Computed values

A surface N atom (bonded to 4 Al; 2.2 Å below the surface's top heavy atom; one of 7 alike) of AlN(0001), with three F for every four top Al atoms was studied in PBEsol ΔSCF on r2SCAN+rVV10 geometries (remark: its lab check passed, but had no case like this; the slab has an unscreened polarization field; the slab's own field lowers the top's lines by roughly 0.55 eV against the substrate's), where its N 1s binding energy shift relative to the substrate peak equals 0.06 eV.

Within r2SCAN molecular dynamics, one impact of a neutral 25 eV Ar atom on rearranged form of amorphous SiO2 with F (incident along the normal, aimed at a point 0.1 Å from the middle of the widest gap between the top atoms, on a line that passes 1.84 Å from F 0.5 Å below the top and 1.56 Å from O 1.2 Å below the top, slab at 0 K) (remark: not checked against measurements; one trajectory, not a mean; a learned potential made the glass) is found to have a polar emission angle of reflected argon, measured from the target normal of 37 ° and a scattering angle θ of reflected argon (from the direction of incidence) of 143 °.

Within r2SCAN+rVV10, ZnO(10-10)-supported Ir_5 (clean surface, wurtzite phase) (most favorable stacked or standing-up configuration) is found to have a closest Ir···Ir contact within the cluster of 2.34 Å, a d_min(O_surf) of 2.00 Å, a Q_Bader of the cluster of 0.11 e, a net Hirshfeld spin moment of the cluster of 0.9 μ_B and an adhesion energy relative to the free cluster frozen in its supported geometry (positive = bound) of 8.03 eV.

Within DD-r2SCAN, interstitial H next to interstitial O in HfO2 (Pca21) (in its lowest form at each charge) (remark: not checked against measurements) is found to have a relaxation volume ΔV_rel of the -1 charge state, Fermi energy at the valence band edge of 9.4 Å³, a V_rel (q = -1, EF = CBM) of 7.6 Å³, a sensitivity of the defect formation energy to biaxial tensile strain in the (001) plane, charge state -1, electron chemical potential at the VBM of -109 meV/% and a strain derivative of the defect formation energy under uniaxial tension along [100], charge state -1, Fermi level at the VBM of -30 meV/%.

An F atom (bonded to N; one of 3 alike) of intact adsorbed NF3 on Ir(111), with a quarter layer of O in fcc hollows (2×2) (coverage 0.98 per nm²) was studied in r2SCAN ΔSCF on r2SCAN+rVV10 geometries (remark: not checked against measurements; at best metastable, as a reacted form is lower), where its ΔEB(F 1s) relative to N-bonded F in NF3 gas with the surface's pre-adsorption work function added equals -3.20 eV, its F 1s initial-state shift vs. N-bound F in NF3(g), adsorbate-free surface work function added equals 0.94 eV and its final-state contribution to the F 1s core-level shift relative to F bonded to N in gas-phase NF3, with the work function of the adsorbate-free surface added equals -4.14 eV.

gaseous WPhCl5 (name: pentachloro(phenyl)tungsten) was studied in ωB97M-V//ωB97X-D3(BJ), where its W 5d AO contribution to the excess-electron MO (optimized anion) equals 67 %, its Cl 3p AO contribution to the excess-electron MO (optimized anion) equals 27 % and its RMS orbital radius of the additional electron in the relaxed negative ion equals 1.8 Å.

Within r2SCAN, an O atom (bonded to 3 Ga; 3.86 Å from the defect) at interstitial H (charge +1; as a hydroxyl; nearest metals Ga at 2.4 Å, Zn at 2.5 Å, Zn at 2.5 Å, Ga at 2.7 Å and Ga at 2.8 Å) in amorphous Ga-Zn-O with Ga:Zn = 2:1 (remark: such values missed their lab check; a learned potential made the glass) is found to have a ¹⁷O C_Q of 5.38 MHz and a quadrupole asymmetry parameter η of 0.49.

A Sc-on-Hf substitution in HfZrO4 (Cmmm) was studied in r2SCAN with HSE06 band edges + a polaron self-interaction correction (remark: such peaks were too low in GaN; this method missed its lab check on levels), where its luminescence peak if a centre of charge 0 captures an electron radiatively equals 3.41 eV.

Within r2SCAN, the F_O defect in a-In-Ga-O (In/Ga = 1/5) (defect charge +1, fluoride anion with Ga–F bonds of 1.87 Å and 1.94 Å) (remark: a learned potential made the glass) is found to have a wavenumber of the highest harmonic normal mode of the defect in a frozen host of 519 1/cm and a Bader charge q_Bader of that F of -0.79 e.

the gas-phase dissociation SiMe2(CF3) → SiMe(CF3) + CH3 was studied in r2SCAN-D4//ωB97X-D3(BJ) (remark: not checked against measurements), where its bond dissociation energy (BDE) at 0 K equals 2.84 eV.

Within HSE06 on r2SCAN geometries, an In atom (bonded to 5 O; 3.66 Å from the defect) at interstitial H (charge -1; as a hydroxyl; nearest metals In at 2.4 Å, Zn at 2.5 Å, Zn at 2.6 Å, Zn at 2.8 Å and Zn at 2.9 Å) in amorphous In-Zn-O with In:Zn = 1:3 (remark: such values missed their lab check, which had only other elements; a learned potential made the glass; it may ionize in a larger cell; metals trap two of the electrons, and in HSE06 such forms are almost never as stable as charge +1; includes a lasting rearrangement of the glass) is found to have a ¹¹⁵In quadrupolar coupling constant C_Q of 139 MHz.

Within r2SCAN, a Ga atom (bonded to 4 O; 2.90 Å from the defect) at interstitial H (charge +1; as a hydroxyl; nearest metals In at 2.7 Å, Ga at 2.9 Å, In at 2.9 Å, Ga at 3.2 Å and Ga at 3.3 Å) in amorphous mixed oxide of indium, gallium and zinc in the atomic proportions 1:2:1 (remark: not checked against measurements; a learned potential made the glass; includes a lasting rearrangement of the glass; without the cell's charged background, about 0.2 eV higher per unit of positive charge; with the core hole its sign may differ) is found to have a ΔEB(Ga 1s, initial state) with respect to the pristine-film Ga average of 0.40 eV and a Ga 1s binding energy shift without final-state effects, relative to the same atom in the absence of the defect of 0.15 eV.

Within r2SCAN, Ba3Hg10In (Immm) (r2SCAN-relaxed structure, a < b < c) is found to have a ballistic-limit conductance per cross-sectional area, current crossing the (111) plane of 0.281 ×10¹⁵ S/m².

the formation of SiHCl2* and an adsorbed chlorine atom from SiHCl3* on silicon-terminated C49-type TiSi2(021) (Miller indices for a < c < b) was studied in harmonic transition-state theory on r2SCAN+rVV10//rev-vdW-DF2 (remark: the same calculation in rev-vdW-DF2 missed its lab check on barriers; a lower path, on which other bonds change too, may exist; the saddle is mainly another motion than the bond's breaking; further bonds break past the saddle), where its lg(k_fwd/s⁻¹) at 200 °C equals 7.2, its lg(k_fwd/s⁻¹) at 300 °C equals 8.0, its lg(k_fwd/s⁻¹) at 400 °C equals 8.6, its log10 of the reverse rate constant in s⁻¹ at 300 °C, per site at unit coverages equals -3.1 and its log10 of the reaction probability per incident gas molecule at 300 °C equals -5.2.

A Ga atom (neighbours O at 1.81, 1.83, 1.86 and 1.97 Å; nearest metal Zn at 2.87 Å) in amorphous InGaZnO4 cooled from the melt at 3 K/ps (defect-free, melt-quenched sample 2) was studied in HSE06 ΔSCF on r2SCAN geometries (remark: not checked against measurements; a learned potential made the glass), where its Ga 2p core-level binding energy shift relative to the Ga average in the defect-free film equals -0.14 eV.

Within r2SCAN, an In atom (bonded to 5 O and 1 H; to 6 O without the defect; 2.01 Å from the defect) at an O vacancy holding one H (charge +1; as H on metal; the missing O was bonded to 1 In and 2 Ga; nearest metals Ga at 1.7 Å, In at 2.2 Å, Ga at 2.4 Å, Ga at 2.7 Å and Ga at 3.5 Å) in amorphous In-Ga-O with In:Ga = 3:1 (remark: not checked against measurements; a learned potential made the glass; without the cell's charged background, about 0.2 eV higher per unit of positive charge; with the core hole its sign may differ) is found to have a ΔEB(In 1s, initial state) with respect to the pristine-film In average of 0.51 eV and an In 1s binding energy shift without final-state effects, relative to the same atom in the absence of the defect of 0.31 eV.